Calculated properties

unmodified copper (111), ordered monolayer of the carboxylic acid C12H25NO2 (R-COOH → RCOO* + ½ H2, R = 11-aminoundecyl) by rev-vdW-DF2 (remark: this kind of calculation missed its lab check) => surface coverage that minimizes the energy per molecule (out of 3.64, 4.55 and 5.21) 4.55 molecules/nm²
HfO2(-111) (monoclinic, clean surface), ordered monolayer of the phosphonic acid C12H27O3P (R-PO(OH)2 → RPO3H* + H*, R = dodecyl, H* on a surface anion) by optB88-vdW on rev-vdW-DF2 geometries (remark: this kind of calculation missed its lab check; at one density or more, a proton has passed between the heads, so the equation gives their average form; at one density or more, protons moved, so the layer isn't quite the equation's product) => energetically most favourable coverage on a per-molecule basis, of 2.29 and 4.58 2.29 molecules/nm²